Simulation summary

At the r2SCAN-D4//ωB97X-D3(BJ) level, the reaction of RhCl(CO)2 with SiH4 to form Rh(SiH3)(CO)2 and HCl in the gas phase (remark: not checked against measurements; the saddle lies below the separated products) shows a singlet TS enthalpy relative to isolated reactants (T = 298 K) of -0.6 kJ/mol.
At the ωB97M-V//PBE0-D3(BJ) level, the gas-phase reaction SnH3(OtBu) → SnH3(OH) + Me2C=CH2 (remark: not checked against measurements) shows a one-step enthalpy of the transition state relative to the reactants at 298 K of 244.9 kJ/mol, a ΔG^‡ for one step at 298 K, 1 bar of 240 kJ/mol, a ΔG^‡ for one step at 500 K, 1 bar of 237 kJ/mol and a ΔG^‡ for one step at 700 K, 1 bar of 234 kJ/mol.
At the PBE0-D3(BJ) level, the gas-phase reaction SiH3(NSi2H6) + NH3 → SiH3(NH2) + disilazane (NSi2H6: disilylamido) (remark: not checked against measurements; the barrier from the reactants' complex may be much higher) shows an apparent enthalpy barrier of the single step at 298 K, relative to infinitely separated reactants of 104.8 kJ/mol and an entropy of activation at 298 K and 1 bar (elementary step, from separated reactants) of -153 J/(mol K).
According to r2SCAN-D4//ωB97X-D3(BJ), the vapor-phase conversion of WCl5 to W(CH3CH(CH3)O)Cl4 by protonolysis with CH3CH(CH3)OH (byproduct HCl) (remark: the same calculation in ωB97M-V missed its lab check on activation energies; strong spin-orbit coupling is left out) has a Δ‡H at 298 K (doublet PES, referenced to separated reactants) of -29.7 kJ/mol.
At the ωB97M-V//PBE0-D3(BJ) in PySCF level, the gas-phase reaction Hhfac → CF3CCC(CF3)O + H2O (Hhfac: hexafluoroacetylacetone (enol), hfac: hexafluoroacetylacetonate) (remark: this method missed its lab check on main-group barriers) shows an Eyring activation enthalpy at 298 K (single step) of 348.0 kJ/mol.
According to r2SCAN-D4//ωB97X-D3(BJ), the vapor-phase reaction between the acetylacetonato complex Ir(acac) and H2O yielding IrH(acac)(OH) (acac: acetylacetonate) (remark: the same calculation in ωB97M-V missed its lab check on activation energies) has a singlet TS enthalpy relative to isolated reactants (T = 298 K) of -80.0 kJ/mol.
According to r2SCAN-D4//ωB97X-D3(BJ), the gas-phase reaction SiCl(CH3)3 + HOSiH2OSiH2OH → Si(CH3)3(OSiH2OSiH2OH) + HCl (second reactant: a molecular model of a pair of neighbouring silanols; surface modeled: silica) (remark: not checked against measurements; a proton relay through the neighboring OH wasn't searched, and can be far lower) has a singlet TS enthalpy relative to isolated reactants (T = 298 K) of 80.8 kJ/mol.
According to ωB97M(2)//PBE0-D3(BJ), the gas-phase reaction PH2(tBu) + HF → PH2F + isobutane (remark: not checked against measurements; the barrier from the reactants' complex may be much higher) has an apparent enthalpy barrier of the single step at 298 K, relative to infinitely separated reactants of 263.8 kJ/mol.
At the PBE0-D3(BJ) level, the gas-phase reaction Ge(NHMe)4 → GeH(NHMe)3 + HN=CH2 (remark: not checked against measurements) shows a one-step enthalpy of the transition state relative to the reactants at 298 K of 299.5 kJ/mol and an entropy of activation at 298 K and 1 bar (one step) of -11 J/(mol K).
At the r2SCAN-D4//PBE0-D3(BJ) level, the gas-phase reaction Ga(NEt2)3 + NH3 → Ga(NH2)(NEt2)2 + HNEt2 (remark: not checked against measurements; the saddle lies below the separated products; the reactants first form a complex; the barrier from the reactants' complex may be much higher) shows an apparent enthalpy barrier of the single step at 298 K, relative to infinitely separated reactants of -16.8 kJ/mol.
According to PW6B95-D3(BJ)//ωB97X-D3(BJ), the gas-phase reaction Mo(CO)5 + C6H5OH → MoH(OC6H5)(CO)5 (second reactant: a molecular model of a phenolic hydroxyl; surface modeled: an oxidised carbon mask, or a resist) (remark: not checked against measurements) has a singlet TS enthalpy relative to isolated reactants (T = 298 K) of 92.9 kJ/mol.
At the PBE0-D3(BJ) level, the gas-phase reaction SiH3(NHtBu) → SiH3(NH2) + Me2C=CH2 (remark: not checked against measurements) shows a one-step enthalpy of the transition state relative to the reactants at 298 K of 281.9 kJ/mol and an entropy of activation at 298 K and 1 bar (one step) of 11 J/(mol K).
According to PBE0-D3(BJ)//ωB97X-D3(BJ), the gas-phase reaction Ru(chd)(CO)2 + SiH3NHSiH3 → RuH(N(SiH3)2)(chd)(CO)2 (second reactant: a molecular model of an imide bridge; surface modeled: silicon nitride; chd: 1,3-cyclohexadiene) (remark: not checked against measurements; part of the path wasn't followed, so the barrier may be higher) has a singlet TS enthalpy relative to isolated reactants (T = 298 K) of 57.4 kJ/mol.
According to PBE0-D3(BJ), the gas-phase reaction GaH2(nPr) → GaH3 + propene (remark: the same calculation in ωB97M-V missed its lab check) has a one-step enthalpy of the transition state relative to the reactants at 298 K of 117.6 kJ/mol and an entropy of activation at 298 K and 1 bar (one step) of -18 J/(mol K).
According to ωB97M(2)//PBE0-D3(BJ), the gas-phase reaction Ti(NMe2)4 + H2O → Ti(NMe2)3(OH) + HNMe2 (remark: not checked against measurements; the barrier from the reactants' complex may be much higher) has an apparent enthalpy barrier of the single step at 298 K, relative to infinitely separated reactants of 1.4 kJ/mol.
At the r2SCAN-D4//ωB97X-D3(BJ) (ωB97X-V for some structures) level, the gas-phase protolysis Ni(acac)2 + HCl → Ni(acac)Cl + Hacac (Hacac: acetylacetone (enol), acac: acetylacetonate) (remark: the same calculation in ωB97M-V missed its lab check on activation energies; the saddle lies below the separated products; a ground state's spin is unsure) shows a transition-state enthalpy relative to the separated reactants at 298 K for the triplet pathway of -29.8 kJ/mol.
According to PBE0-D3(BJ), the gas-phase reaction Rh(hfac)(chd) + H2 → RhH(chd) + Hhfac (chd: 1,3-cyclohexadiene, hfac: hexafluoroacetylacetonato) (remark: not checked against measurements; the saddle lies below the separated products; oxidative addition wasn't searched) has an apparent enthalpy barrier of the single step at 298 K, relative to infinitely separated reactants of 89.1 kJ/mol and an entropy of activation at 298 K and 1 bar (elementary step, from separated reactants) of -104 J/(mol K).
According to ωB97M-V, the gas-phase reaction BiH2Br → BiH + HBr (remark: not checked against measurements; spin-contaminated; the products need a change of spin) has a one-step enthalpy of the transition state relative to the reactants at 298 K of 133.0 kJ/mol, a ΔG^‡ for one step at 298 K, 1 bar of 131 kJ/mol, a ΔG^‡ for one step at 500 K, 1 bar of 129 kJ/mol, a ΔG^‡ for one step at 700 K, 1 bar of 128 kJ/mol and an entropy of activation at 298 K and 1 bar (one step) of 8 J/(mol K).
According to PBE0-D3(BJ)//ωB97X-D3(BJ), the reaction of Co(CH2CHCH2)(CO)3 with SiH4 to form Co(SiH3)(CO)3 and CH3CHCH2 in the gas phase (remark: not checked against measurements; part of the path wasn't followed, so the barrier may be higher) has a singlet TS enthalpy relative to isolated reactants (T = 298 K) of 86.7 kJ/mol.
At the PBE0-D3(BJ)//ωB97X-D3(BJ) level, the reaction of TiI4 with CH3OH to form Ti(CH3O)I3 and HI in the gas phase (remark: the same calculation in ωB97M-V missed its lab check on activation energies) shows a singlet TS enthalpy relative to isolated reactants (T = 298 K) of 17.3 kJ/mol.
At the ωB97M(2)//PBE0-D3(BJ) level, the gas-phase reaction MgCp2 + HF → MgCpF + CpH (remark: not checked against measurements; the reactants first form a complex; the barrier from the reactants' complex may be much higher) shows an apparent enthalpy barrier of the single step at 298 K, relative to infinitely separated reactants of -19.6 kJ/mol.
According to ωB97M-V//ωB97X-D3(BJ), the gas-phase reaction Hf(CH3)2Cp2 + cyclo[NHSiH2NHSiH2] → Hf(NHSiH2NHSiH2CH3)(CH3)Cp2 (second reactant: a molecular model of a silazane ring of two Si; surface modeled: silicon nitride) (remark: not checked against measurements; a structure keeps a stray imaginary mode) has a singlet TS enthalpy relative to isolated reactants (T = 298 K) of 47.2 kJ/mol.
According to r2SCAN-D4//ωB97X-D3(BJ), gas-phase ligand exchange between MoCl5 and SiH2I2 to form MoCl4I and SiH2ClI (remark: not checked against measurements) has a Δ‡H at 298 K (doublet PES, referenced to separated reactants) of 59.1 kJ/mol.
At the PBE0-D3(BJ) level, the gas-phase reaction SiMe3(OEt) + NH3 → SiMe3(NH2) + EtOH (remark: not checked against measurements; the barrier from the reactants' complex may be much higher) shows an apparent enthalpy barrier of the single step at 298 K, relative to infinitely separated reactants of 133.0 kJ/mol and an entropy of activation at 298 K and 1 bar (elementary step, from separated reactants) of -158 J/(mol K).
At the r2SCAN-D4//ωB97X-D3(BJ) level, gas-phase ligand exchange between MoO2F2 and SiH2Cl2 to form MoO2ClF and SiH2ClF (remark: not checked against measurements) shows a singlet TS enthalpy relative to isolated reactants (T = 298 K) of 45.3 kJ/mol.
At the ωB97M-V//ωB97X-D3(BJ) level, the gas-phase reaction Si(CH3)3(N(CH3)2) + SiH(NH2)3 → SiH(CH3)3 + Si(NH2)3(N(CH3)2) (second reactant: a molecular model of a hydride on nitride; surface modeled: silicon nitride) (remark: not checked against measurements) shows a singlet TS enthalpy relative to isolated reactants (T = 298 K) of 94.9 kJ/mol.
At the PBE0-D3(BJ) level, the gas-phase reaction SiF3(NEt2) → SiHF3 + EtN=CHMe (remark: not checked against measurements) shows a one-step enthalpy of the transition state relative to the reactants at 298 K of 285.1 kJ/mol and an entropy of activation at 298 K and 1 bar (one step) of -8 J/(mol K).
According to ωB97M-V//PBE0-D3(BJ), the gas-phase reaction Ti(N(CH3)2)4 → Ti(CH3NCH2)(N(CH3)2)2 + HN(CH3)2 (remark: this method missed its lab check on main-group barriers; the saddle lies below the separated products) has an Eyring activation enthalpy at 298 K (single step) of 151.2 kJ/mol.
According to RPBE//PBE0-D3(BJ), the gas-phase reaction AlH2(MeCp) → AlH3 + cyclo[C(CH2)CHCHCHCH] (remark: the same calculation in ωB97M-V missed its lab check on main-group barriers; the saddle lies below the separated products; a bond opens before this saddle, over an unknown barrier) has an Eyring activation enthalpy at 298 K (single step) of 161.7 kJ/mol.
According to ωB97M-V//PBE0-D3(BJ), the gas-phase reaction AlH2(SiMe3) → AlH + SiHMe3 (remark: not checked against measurements) has a one-step enthalpy of the transition state relative to the reactants at 298 K of 155.2 kJ/mol, a ΔG^‡ for one step at 298 K, 1 bar of 161 kJ/mol, a ΔG^‡ for one step at 500 K, 1 bar of 164 kJ/mol and a ΔG^‡ for one step at 700 K, 1 bar of 169 kJ/mol.
According to PBE0-D3(BJ), the gas-phase reaction Sc(OEt)3 → Sc(OH)(OEt)2 + C2H4 (remark: not checked against measurements) has a one-step enthalpy of the transition state relative to the reactants at 298 K of 273.5 kJ/mol and an entropy of activation at 298 K and 1 bar (one step) of 0 J/(mol K).
According to CCSD(T)//PBE0-D3(BJ), the gas-phase reaction SiH2Me2 + NH3 → SiHMe2(NH2) + H2 (remark: not checked against measurements; the barrier from the reactants' complex may be much higher) has an apparent enthalpy barrier of the single step at 298 K, relative to infinitely separated reactants of 175.5 kJ/mol.